Simulation summary

At the RPBE + a wind-force scattering model level, the jump of one host Hf atom into a neighboring Hf vacancy in HfAl [Cmcm] (4.27 Å jump with fractional vector 0, 0, 1) (remark: the same calculation in r2SCAN missed its lab check; another atom leaves its site on the way; its sign is often wrong in transition metals) shows an electron-wind coefficient K, the wind's effective charge times the resistivity (negative if pushed along the electron flow) (current along the jump) of -397 μΩ cm. According to r2SCAN + a wind-force scattering model, the exchange of a host Cu atom with a neighboring Cu vacancy in AlCu [C2/m] (2.54 Å hop from Wyckoff site 2a to the Wyckoff 4i site of Cu with shortest bond 2.38 Å (to Al), jump vector (0.26, 0, 0.24) in fractional coordinates, cell angle β = 125°) (remark: this method missed its lab check) has an electron-wind coefficient K, the wind's effective charge times the resistivity (negative if pushed along the electron flow) (current along the jump) of -92 μΩ cm. At the RPBE + a wind-force scattering model level, the exchange of a host Pt atom with a neighboring Pt vacancy in AlPt [P213] (hop length 3.02 Å, hop vector (0.19, -0.31, 0.5) in units of the lattice vectors a, b, c) (remark: the same calculation in r2SCAN missed its lab check; its sign is often wrong in transition metals) shows an electron-wind coefficient K, the wind's effective charge times the resistivity (negative if pushed along the electron flow) (current along the jump) of -402 μΩ cm. According to r2SCAN + a wind-force scattering model, the migration of a substitutional Cu impurity atom into a neighboring V_Au in gold [Fm-3m] (hop length 2.92 Å, hop vector (0, 0.5, 0.5) in units of the lattice vectors a, b, c) (remark: this method missed its lab check) has an electron-wind coefficient K, the wind's effective charge times the resistivity (negative if pushed along the electron flow) (current along the jump) of -36 μΩ cm. According to LAK + a wind-force scattering model, the migration of a substitutional Si impurity atom into a neighboring V_Ru in elemental ruthenium [P63/mmc] (hop length 2.64 Å, hop vector (0.33, 0.67, 0.5) in units of the lattice vectors a, b, c) (remark: the same calculation in r2SCAN missed its lab check; its sign is often wrong in transition metals) has an electron-wind coefficient K, the wind's effective charge times the resistivity (negative if pushed along the electron flow) (current along the jump) of 93 μΩ cm. According to r2SCAN + a wind-force scattering model, the exchange of a host Al atom with a neighboring Al vacancy in AlOs [Pm-3m] (hop length 3 Å, hop vector (1, 0, 0) in units of the lattice vectors a, b, c) (remark: this method missed its lab check; its sign is often wrong in transition metals) has an electron-wind coefficient K, the wind's effective charge times the resistivity (negative if pushed along the electron flow) (current along the jump) of 82 μΩ cm. According to r2SCAN + a wind-force scattering model, the migration of a substitutional Re impurity atom into a neighboring V_Mo in molybdenum [Im-3m] (hop length 2.73 Å, hop vector (0.5, 0.5, 0.5) in units of the lattice vectors a, b, c) (remark: this method missed its lab check; the scattering model may not suit this case; its sign is often wrong in transition metals) has an electron-wind coefficient K, the wind's effective charge times the resistivity (negative if pushed along the electron flow) (current along the jump) of 52 μΩ cm. At the PBEsol + a wind-force scattering model level, the exchange of a host Ta atom with a neighboring Ta vacancy in ditantalum silicide [I4/mcm] (hop length 3.23 Å, hop vector (0, -0.33, 0.5) in units of the lattice vectors a, b, c) (remark: the same calculation in r2SCAN missed its lab check; its sign is often wrong in transition metals) shows an electron-wind coefficient K, the wind's effective charge times the resistivity (negative if pushed along the electron flow) (current along the jump) of -120 μΩ cm. At the r2SCAN + a wind-force scattering model level, the exchange of a host Si atom with a neighboring Si vacancy in tungsten silicide [I4/mmm] (hop length 2.63 Å, hop vector (-0.5, -0.5, -0.17) in units of the lattice vectors a, b, c) (remark: this method missed its lab check; the scattering model may not suit this case; the calculated sign isn't robust; its sign is often wrong in transition metals) shows an electron-wind coefficient K, the wind's effective charge times the resistivity (negative if pushed along the electron flow) (current along the jump) of 1 μΩ cm, an electron-wind coefficient K, the wind's effective charge times the resistivity (negative if pushed along the electron flow) (current along c) of 48 μΩ cm and an electron-wind coefficient K, the wind's effective charge times the resistivity (negative if pushed along the electron flow) (current across c) of -15 μΩ cm. According to PBEsol + a wind-force scattering model, the exchange of a host Al atom with a neighboring Al vacancy in tantalum trialuminide [I4/mmm] (initial site Al 2b, final site Al 4d, hop distance 2.86 Å, jump vector [0, -0.5, 0.25] in crystal coordinates, Strukturbericht D0_22) (remark: the same calculation in r2SCAN missed its lab check; may be far off, as the crystal has few carriers; the calculated sign isn't robust; its sign is often wrong in transition metals) has an electron-wind coefficient K, the wind's effective charge times the resistivity (negative if pushed along the electron flow) (current along the jump) of -21 μΩ cm. According to PBEsol + a wind-force scattering model, the migration of a substitutional Fe impurity atom into a neighboring V_Cu in copper [Fm-3m] (hop length 2.53 Å, hop vector (0, 0.5, 0.5) in units of the lattice vectors a, b, c) (remark: the same calculation in r2SCAN missed its lab check; the functionals differ widely) has an electron-wind coefficient K, the wind's effective charge times the resistivity (negative if pushed along the electron flow) (current along the jump) of -332 μΩ cm. At the r2SCAN + a wind-force scattering model level, the exchange of a host Cu atom with a neighboring Cu vacancy in AlCu3 [Pmmn] (2.57 Å hop from Cu 2b to Cu 4e, jump vector (0, -0.25, 0.5) in fractional coordinates, a < b) (remark: this method missed its lab check) shows an electron-wind coefficient K, the wind's effective charge times the resistivity (negative if pushed along the electron flow) (current along the jump) of -128 μΩ cm, an electron-wind coefficient K, the wind's effective charge times the resistivity (negative if pushed along the electron flow) (current along b) of -144 μΩ cm and an electron-wind coefficient K, the wind's effective charge times the resistivity (negative if pushed along the electron flow) (current along c) of -123 μΩ cm. According to PBEsol + a wind-force scattering model, the exchange of a host Al atom with a neighboring Al vacancy in Al2Ca [Fd-3m] (hop length 2.82 Å, hop vector (0, 0.25, 0.25) in units of the lattice vectors a, b, c) (remark: the same calculation in r2SCAN missed its lab check) has an electron-wind coefficient K, the wind's effective charge times the resistivity (negative if pushed along the electron flow) (current along the jump) of -288 μΩ cm. According to RPBE + a wind-force scattering model, the exchange of a host Pd atom with a neighboring Pd vacancy in dipalladium silicide [P-62m] (2.82 Å hop from the 3f to the 3g Pd sublattice, along (-0.34, 0, 0.5) in crystal coordinates) (remark: the same calculation in r2SCAN missed its lab check; the crystal distorts easily, so it may depend on the cell; its sign is often wrong in transition metals) has an electron-wind coefficient K, the wind's effective charge times the resistivity (negative if pushed along the electron flow) (current along the jump) of -193 μΩ cm. At the PBEsol + a wind-force scattering model level, the exchange of a host Al atom with a neighboring Al vacancy in vanadium trialuminide [I4/mmm] (initial site Al 2b, final site Al 4d, hop distance 2.78 Å, jump vector [-0.5, 0, -0.25] in crystal coordinates, Strukturbericht D0_22) (remark: the same calculation in r2SCAN missed its lab check; the scattering model may not suit this case; may be far off, as the crystal has few carriers; the calculated sign isn't robust; its sign is often wrong in transition metals) shows an electron-wind coefficient K, the wind's effective charge times the resistivity (negative if pushed along the electron flow) (current along the jump) of -20 μΩ cm. According to RPBE + a wind-force scattering model, the jump of one host Si atom into a neighboring Si vacancy in TaSi2 [P6222] (2.55 Å jump with fractional vector 0.32, 0.16, 0.33) (remark: the same calculation in r2SCAN missed its lab check; its sign is often wrong in transition metals) has an electron-wind coefficient K, the wind's effective charge times the resistivity (negative if pushed along the electron flow) (current along the jump) of -84 μΩ cm. According to RPBE + a wind-force scattering model, the exchange of a host Si atom with a neighboring Si vacancy in rhodium monosilicide [Pnma] (hop length 3.62 Å, hop vector (0.13, -0.5, -0.5) in units of the lattice vectors a, b, c) (remark: the same calculation in r2SCAN missed its lab check; may be far off, as the crystal has few carriers; its sign is often wrong in transition metals) has an electron-wind coefficient K, the wind's effective charge times the resistivity (negative if pushed along the electron flow) (current along the jump) of 529 μΩ cm. At the PBEsol + a wind-force scattering model level, the exchange of a host Si atom with a neighboring Si vacancy in titanium disilicide [Cmcm] (2.38 Å hop between symmetry-equivalent Si sites (Wyckoff 4c, shortest bond Si–Si 2.38 Å), jump vector (0, 0.12, 0.5) in fractional coordinates) (remark: the same calculation in r2SCAN missed its lab check; the scattering model may not suit this case; its sign is often wrong in transition metals) shows an electron-wind coefficient K, the wind's effective charge times the resistivity (negative if pushed along the electron flow) (current along the jump) of 37 μΩ cm. At the PBEsol + a wind-force scattering model level, the exchange of a host Si atom with a neighboring Si vacancy in scandium monosilicide [Cmcm] (hop length 3.67 Å, hop vector (0, 0, -1) in units of the lattice vectors a, b, c) (remark: the same calculation in r2SCAN missed its lab check; not relaxed in its magnetic state; its sign is often wrong in transition metals) shows an electron-wind coefficient K, the wind's effective charge times the resistivity (negative if pushed along the electron flow) (current along the jump) of -197 μΩ cm. According to LAK + a wind-force scattering model, the migration of a substitutional Al impurity atom into a neighboring V_Ag in metallic silver [Fm-3m] (hop length 2.9 Å, hop vector (0, 0.5, 0.5) in units of the lattice vectors a, b, c) (remark: the same calculation in r2SCAN missed its lab check) has an electron-wind coefficient K, the wind's effective charge times the resistivity (negative if pushed along the electron flow) (current along the jump) of -393 μΩ cm. At the RPBE + a wind-force scattering model level, the exchange of a host Si atom with a neighboring Si vacancy in platinum monosilicide [Pnma] (hop length 2.86 Å, hop vector (-0.36, -0.5, -0.17) in units of the lattice vectors a, b, c) (remark: the same calculation in r2SCAN missed its lab check; the crystal distorts easily, so it may depend on the cell; its sign is often wrong in transition metals) shows an electron-wind coefficient K, the wind's effective charge times the resistivity (negative if pushed along the electron flow) (current along the jump) of -77 μΩ cm. According to RPBE + a wind-force scattering model, the exchange of a host Si atom with a neighboring Si vacancy in palladium monosilicide [Pnma] (hop length 2.76 Å, hop vector (-0.35, -0.5, -0.14) in units of the lattice vectors a, b, c) (remark: the same calculation in r2SCAN missed its lab check; its sign is often wrong in transition metals) has an electron-wind coefficient K, the wind's effective charge times the resistivity (negative if pushed along the electron flow) (current along the jump) of -134 μΩ cm. At the r2SCAN + a wind-force scattering model level, the migration of a substitutional Sn impurity atom into a neighboring V_Al in aluminium [Fm-3m] (hop length 2.83 Å, hop vector (0, 0.5, 0.5) in units of the lattice vectors a, b, c) (remark: this method missed its lab check) shows an electron-wind coefficient K, the wind's effective charge times the resistivity (negative if pushed along the electron flow) (current along the jump) of -174 μΩ cm. According to r2SCAN + a wind-force scattering model, the migration of a substitutional W impurity atom into a neighboring V_Ta in elemental tantalum [Im-3m] (hop length 2.86 Å, hop vector (0.5, 0.5, 0.5) in units of the lattice vectors a, b, c) (remark: this method missed its lab check; its sign is often wrong in transition metals) has an electron-wind coefficient K, the wind's effective charge times the resistivity (negative if pushed along the electron flow) (current along the jump) of 114 μΩ cm. According to PBEsol + a wind-force scattering model, the migration of a substitutional Ga impurity atom into a neighboring V_W in wolfram [Im-3m] (hop length 2.74 Å, hop vector (0.5, 0.5, 0.5) in units of the lattice vectors a, b, c) (remark: the same calculation in r2SCAN missed its lab check; the calculated sign isn't robust; its sign is often wrong in transition metals) has an electron-wind coefficient K, the wind's effective charge times the resistivity (negative if pushed along the electron flow) (current along the jump) of 27 μΩ cm. According to LAK + a wind-force scattering model, the jump of one host Lu atom into a neighboring Lu vacancy in Al2Lu [Fd-3m] (3.34 Å jump with fractional vector 0.25, 0.25, 0.25) (remark: the same calculation in r2SCAN missed its lab check; its sign is often wrong in transition metals) has an electron-wind coefficient K, the wind's effective charge times the resistivity (negative if pushed along the electron flow) (current along the jump) of -284 μΩ cm. At the LAK + a wind-force scattering model level, the exchange of a host Al atom with a neighboring Al vacancy in Al2La [Fd-3m] (hop length 2.88 Å, hop vector (0, 0.25, 0.25) in units of the lattice vectors a, b, c) (remark: the same calculation in r2SCAN missed its lab check; its sign is often wrong in transition metals) shows an electron-wind coefficient K, the wind's effective charge times the resistivity (negative if pushed along the electron flow) (current along the jump) of -173 μΩ cm. At the LAK + a wind-force scattering model level, the jump of one host Mo atom into a neighboring Mo vacancy in Mo5Si3 [I4/mcm] (3.02 Å jump with fractional vector 0.28, 0.08, 0.25, from the 16k Mo site to the 4b Mo site) (remark: the same calculation in r2SCAN missed its lab check; the calculated sign isn't robust; its sign is often wrong in transition metals) shows an electron-wind coefficient K, the wind's effective charge times the resistivity (negative if pushed along the electron flow) (current along the jump) of 80 μΩ cm. According to LAK + a wind-force scattering model, the exchange of a host Mo atom with a neighboring Mo vacancy in AlMo3 [Pm-3n] (hop length 2.47 Å, hop vector (0.5, 0, 0) in units of the lattice vectors a, b, c) (remark: the same calculation in r2SCAN missed its lab check; the calculated sign isn't robust; its sign is often wrong in transition metals) has an electron-wind coefficient K, the wind's effective charge times the resistivity (negative if pushed along the electron flow) (current along the jump) of -98 μΩ cm. According to RPBE + a wind-force scattering model, the jump of one solute Si atom into a neighboring Rh vacancy in Rh [Fm-3m] (2.69 Å jump with fractional vector 0, 0.5, 0.5) (remark: the same calculation in r2SCAN missed its lab check; its sign is often wrong in transition metals) has an electron-wind coefficient K, the wind's effective charge times the resistivity (negative if pushed along the electron flow) (current along the jump) of 70 μΩ cm. At the LAK + a wind-force scattering model level, the exchange of a host Ti atom with a neighboring Ti vacancy in titanium monosilicide [Pnma] (hop length 3.23 Å, hop vector (0.15, 0.5, 0.5) in units of the lattice vectors a, b, c) (remark: the same calculation in r2SCAN missed its lab check; may be far off, as the crystal has few carriers; its sign is often wrong in transition metals) shows an electron-wind coefficient K, the wind's effective charge times the resistivity (negative if pushed along the electron flow) (current along the jump) of -138 μΩ cm. According to PBEsol + a wind-force scattering model, the migration of a substitutional Sb impurity atom into a neighboring V_Ir in iridium [Fm-3m] (hop length 2.72 Å, hop vector (0, 0.5, 0.5) in units of the lattice vectors a, b, c) (remark: the same calculation in r2SCAN missed its lab check; its sign is often wrong in transition metals) has an electron-wind coefficient K, the wind's effective charge times the resistivity (negative if pushed along the electron flow) (current along the jump) of 81 μΩ cm.